Calculations on Pb₂InNbO₆ (Amm2) (-1% (100) biaxial strain) with DFT (PBE) yield a reciprocal of the direction-averaged inverse hole effective mass of 0.778 m_0, a strain energy of 1.237 meV per atom and a mean in-plane stress σ∥ (positive = tensile) of -1.102 GPa.
With DFT (PBEsol), we obtain for InGaC₃N₆ (R3c) a reciprocal of the direction-averaged inverse hole effective mass of 1.894 m_0.
With DFT (PBEsol), we obtain for Rb4GaVF12 (P-3m1) (+1.5% uniaxial strain along [0001]) (remark: doubtful) a cell length c of 10.34 Å.
With r2SCAN meta-GGA, we obtain for BaCaHf₂O₆ (Amm2) an electron effective mass m* of 0.71 m_0.
Calculations on Mg₂SnS₃ (P-3m1) with DFT (PBEsol) (remark: without LO-TO splitting) yield a maximum zone-center phonon frequency (no LO-TO splitting) of 343 cm⁻¹.
Calculations on Li₂H₆SeSO₁₀ (P1) (+1.6% biaxial strain parallel to (010), zero out-of-plane strain) with DFT (PBEsol) yield a ⟨dNN⟩ of 1.328 Å, a shortest center-to-vertex distance in the Se coordination polyhedron of 1.634 Å and a distance from selenium to the furthest atom in its first coordination sphere of 1.735 Å.
With DFT (PBEsol), we obtain for Ge₉Si₇ (Pm) (-2.4% (100) biaxial strain) (remark: doubtful) a strain energy of 14.35 meV per atom.
Calculations on WMoSe₄ (P-6m2) with rev-vdW-DF2 yield an electron effective mass m* of 0.56 m_0.